DFT results

When Hf-site Ir in tetragonal HfSiO<sub>4</sub> (I4<sub>1</sub>/amd) is calculated with DD-RSH-CAM (remark: this charge state isn't settled), the closest iridium–oxygen distance, charge state +3 is 1.91 Å, the off-centre displacement of the Ir atom at charge +3 is 0.24 Å, the closest iridium–oxygen distance, charge state +2 is 1.94 Å, the off-centre displacement of the Ir atom at charge +2 is 0.36 Å, the closest iridium–oxygen distance, charge state +1 is 1.99 Å and the off-centre displacement of the Ir atom at charge +1 is 0.23 Å.
We ran r2SCAN ΔSCF on r2SCAN+rVV10 geometries on an F atom (in CHF2; bonded to C, and to Hf of the surface) of reacted CF2 (turned into CHF2 (with H from the slab, on Hf and O)) on am-HfO<sub>2</sub> with a surface OH concentration of 6.7 per nm² (coverage 0.84 per nm²) (remark: not checked against measurements; one small patch, and a learned potential made the glass; other products may be lower) and found that its F 1s core-electron binding energy shift (ΔCEBE) relative to F bound to C in an isolated CF<sub>2</sub> molecule is -4.58 eV, its ΔBE_initial(F 1s) vs. F bonded to C in CF<sub>2</sub>(g) is -2.49 eV and its final-state term of ΔBE(F 1s) vs. gas-phase CF<sub>2</sub> (reference F bonded to C) is -2.09 eV.
We ran rev-vdW-DF2 on CHCCHCCH/Ir(100) and found that its d(C_ads–Ir_surf), shortest is 2.05 Å, its adsorbate C–H bond length is 1.10 Å and its longest C–C bond in the adsorbed species is 1.48 Å.
We ran r2SCAN+rVV10 on the ligand transfer F* + Zn(C2H5)2 → C2H5* + ZnF(C2H5), which hands C2H5 to a top Al atom (originally bonded to 2 O and 2 F) on F-covered amorphous Al<sub>2</sub>O<sub>3</sub> (7.2 F atoms/nm²) (1.11 nm² cell) (remark: this method missed its lab check on barriers; a more strongly bound state lies off this path; one patch of a glass that a learned potential made; the surface is metastable, as it has a lower form) and found that its overall energy barrier, desorption included (largest energy rise from any state to any later state) is 1.49 eV.
When vacancy-assisted diffusion of substitutional Pt on Ti sites in alpha-Ti (path: the lowest for long-range travel within one plane) is calculated with DFT-r2SCAN (remark: a rival form or path lies close; the same calculation in PBEsol missed its lab check), the volume of migration, defined as +∂E<sub>m</sub>/∂p is -0.1 Å^3, the rate of change of the diffusion barrier with equibiaxial tensile strain in the (001) plane is -37 meV/%, the lowest (signed) strain coefficient of the migration energy among orientations, under uniaxial tension along [100] is -38 meV/% and the (∂E<sub>m</sub>/∂ε)_max over orientations, uniaxial stress along [100], tension positive is 41 meV/%.
When an O atom (bonded to 3 Ga at 1.85 to 2.09 Å) (the higher in coupling of 2 such) in amorphous In-Ga-Zn oxide (In:Ga:Zn = 1:4:1) (defect-free, quenched sample 8) is calculated with HSE06 on r2SCAN geometries (remark: such values missed their lab check; a learned potential made the glass), the ¹⁷O quadrupolar coupling constant C_Q is 4.49 MHz.
We ran HSE06 ΔSCF on HSE06+D3(BJ) geometries on an O atom (bonded to 1 H at 0.99 Å and 3 Hf at 2.27 to 2.29 Å; bonded to the added H; 5.0 Å into the amorphous HfO2 from the interface) at interstitial H (charge +1; 5.4 Å into the amorphous HfO2 from the interface) in a stack of amorphous HfO2 on monolayer MoS2 (remark: atoms' shifts narrowly missed their lab check; one small model of the interface) and found that its O 1s core-level shift relative to the same atom in the defect-free structure is 2.16 eV.
When the first intermediate in the aqueous cleavage of the Ge-Ge bond of GeH(GeH3)(OH)-GeH3 (a cluster model of germanium) by HF with H3O⁺ (3 further explicit waters, etchant at 1 mol/L, its parts already together, associative path; at this point: adduct) is calculated with B3LYP-D4/C-PCM, the Ge–Ge distance to the leaving group is 2.441 Å, the new-bond length d(Ge–F) is 1.916 Å and the ∠(new bond, bond to LG) is 98 deg.
When V on W's site in amorphous W64B20N16 (mean over sites) is calculated with RPBE on r2SCAN geometries (remark: not checked against measurements; a learned potential made the glass), the substitution energy relative to bulk V and bulk W is -0.85 eV.
When an O atom (bonded to 2 In and 2 Zn; to 1 In and 2 Zn without the defect; 3.99 Å from the defect) at an O vacancy (charge +2; the missing O was bonded to 1 In and 3 Zn; nearest metals Zn at 2.1 Å, Zn at 2.1 Å, In at 2.5 Å, Zn at 2.8 Å and In at 3.3 Å) in amorphous indium-zinc oxide (1:3 In:Zn) is calculated with HSE06 on r2SCAN geometries (remark: such values missed their lab check; a learned potential made the glass; the sign means little, as η is near 1), the ¹⁷O quadrupolar coupling constant C_Q is 2.26 MHz.
We ran harmonic transition-state theory on RPBE//rev-vdW-DF2 on *CoH(PF<sub>3</sub>)<sub>3</sub> → *Co(PF<sub>3</sub>)<sub>3</sub> + *H over Co(0001) (remark: a bond is so stretched that an adsorbate may be little more than its pieces; a ligand is bound by another atom than usual) and found that its base-10 logarithm of the per-site reverse rate constant in s⁻¹ at 300 °C and unit coverages is 11.0.
When an added O atom (bonded to 1 Al at 1.70 Å and 1 Ti at 1.75 Å with an angle of 119°; 1.7 Å into the amorphous Al2O3 from the electrode's outer plane) at interstitial O (1.7 Å into the amorphous Al2O3 from the electrode's outer plane) in a stack of amorphous Al2O3 between TiN(001) electrodes with 5.2 more O per nm² is calculated with PBEsol ΔSCF on r2SCAN geometries (remark: atoms' shifts narrowly missed their lab check; one small model of the interface; the stack has a lower, rebuilt form; includes a wider rearrangement of the stack; atoms move off their sites; the oxide's binding energies are probably too high), the Fermi-level-referenced O 1s binding energy (calibrated with one measured line) is 529.76 eV.
We ran DFT (LDA) on a bilayer of WSSe (Se-W-S from the bottom) on WSSe (S-W-Se from the bottom) sliding from AbA BcB to AbA CaC stacking (at -4% biaxial strain, sites lettered from the bottom, anions in capitals) (remark: not checked against measurements; the LDA lacks long-range dispersion) and found that its interlayer binding energy per unit area is 11.73 meV/Å².
We ran DD-PBE0 on HSE06 geometries on N on P's site next to interstitial H in zinc-blende InP (F-43m) (charge 0, spin 1/2, about C3v symmetry, nucleus: In with 1 H at 2.32 Å and 3 P at 2.55 Å, with the most spin) and found that its Voronoi spin population of the atom is 0.241 electrons.
When an O vacancy holding one H (charge +1) in amorphous In2O3 is calculated with DFT-r2SCAN (remark: not checked against measurements; a learned potential made the glass; with the core hole its sign may differ; some sites include a lasting rearrangement of the glass), the 1σ spread over 21 sites of the initial-state O 1s core-level shift, site-averaged over O atoms within 4 Å of the defect, relative to those atoms without the defect is 0.07 eV.
When the gas-phase reaction Hf(MeCp)2(CH3)2 + SiH3OSiOSiH3 → Hf(Si(CH3)(OSiH3)2)(MeCp)2(CH3) (second reactant: a molecular model of a twofold Si, which is a silylene; surface modeled: silica) is calculated with transition-state theory with Eckart tunneling on PBE0-D3(BJ)//ωB97X-D3(BJ) (remark: not checked against measurements; overstated, as the saddle lies below the reactants), the log10 k at 100 °C (high-pressure limit, k in cm³ molecule⁻¹ s⁻¹) is -13.3, the log10 k at 200 °C (high-pressure limit, k in cm³ molecule⁻¹ s⁻¹) is -14.0, the log10 k at 300 °C (high-pressure limit, k in cm³ molecule⁻¹ s⁻¹) is -14.4 and the log10 k at 400 °C (high-pressure limit, k in cm³ molecule⁻¹ s⁻¹) is -14.7.